Simulation summary

Calculations on Cu$_{2}$CdTiSe$_{4}$ (Pmn2$_{1}$) with HSEsol yield a net magnetic moment μ of 0.0 μB/atom.
With r2SCAN+U, we obtain for VO(AsO4) (Cc) a net magnetic moment μ of 0.0 μB/atom.
Calculations on Cu$_{3}$ScSe$_{3}$ (R$\bar{3}$) with r2SCAN+rVV10 yield a net magnetic moment μ of 0.0 μB/atom.
Calculations on AuCu3-type YIn$_{3}$ with DFT (r2SCAN) yield a net magnetic moment μ of 0.0 μB/atom.
Calculations on RbYHf$_{2}$O$_{6}$ (C2/m) with r2SCAN0 yield a net magnetic moment μ of 0.0 μB/atom.
Calculations on Ti$_{8}$C$_{2}$N (C2/m) with DFT (r2SCAN) yield a net magnetic moment μ of 0.0 μB/atom.
With HSE06+D3, we obtain for NaBiTeSe (R3m) a net magnetic moment μ of 0.0 μB/atom.
Calculations on BiAsO$_{3}$ (P2$_{1}$/c) with HSE06+D3 yield a net magnetic moment μ of 0.0 μB/atom.
Calculations on ReAl2 (I4/mmm) with DFT (r2SCAN) yield a net magnetic moment μ of 0.3 μB/atom.
With DFT (r2SCAN), we obtain for Fe$_{2}$CoRh (Fm$\bar{3}$m) a net magnetic moment μ of 2.3 μB/atom.
With r2SCAN+rVV10, we obtain for Si$_{3}$O$_{6}$S (Cmm2) a net magnetic moment μ of 0.0 μB/atom.
Calculations on Ta$_{3}$VRe$_{4}$ (Im$\bar{3}$m) with DFT (r2SCAN) yield a net magnetic moment μ of 0.0 μB/atom.
Calculations on La6YCd (Fm-3m) with DFT (r2SCAN) yield a net magnetic moment μ of 0.1 μB/atom.
With DFT (r2SCAN), we obtain for Rb$_{2}$ZnGaAs$_{2}$Br (I$\bar{4}$m2) a net magnetic moment μ of 0.0 μB/atom.
With DFT-PBEsol, we obtain for Al$_{2}$SiO$_{5}$ (I4$_{1}$/amd) a net magnetic moment μ of 0.0 μB/atom.
Calculations on LaMgAsO (P4/nmm) with DFT (r2SCAN) yield a net magnetic moment μ of 0.0 μB/atom.
Calculations on NaGeNbO$_{5}$ (P2$_{1}$/c) with r2SCAN+rVV10 yield a net magnetic moment μ of 0.0 μB/atom.
With DFT (r2SCAN), we obtain for CoRuGa$_{2}$ (Fm$\bar{3}$m) a net magnetic moment μ of 0.0 μB/atom.
Calculations on GaMoO$_{2}$ (P2/c) with DFT (r2SCAN) yield a net magnetic moment μ of 0.0 μB/atom.
With DFT (r2SCAN), we obtain for Li$_{3}$Zr$_{3}$Se$_{4}$S$_{2}$ (Fddd) a net magnetic moment μ of 0.0 μB/atom.
Calculations on ThAsH (P6$_{3}$/mmc) with DFT (r2SCAN) yield a net magnetic moment μ of 0.0 μB/atom.
With hybrid DFT (HSE06), we obtain for Tl4MgNb2O8 (C2/m) a net magnetic moment μ of 0.0 μB/atom.
With DFT (r2SCAN), we obtain for Ba$_{3}$VTe$_{5}$ (P6$_{3}$/mcm) (remark: the magnetic order is undecided) a net magnetic moment μ of 0.3 μB/atom.
With r2SCAN+rVV10, we obtain for CuGaGe$_{2}$P$_{4}$ (Pmm2) a net magnetic moment μ of 0.0 μB/atom.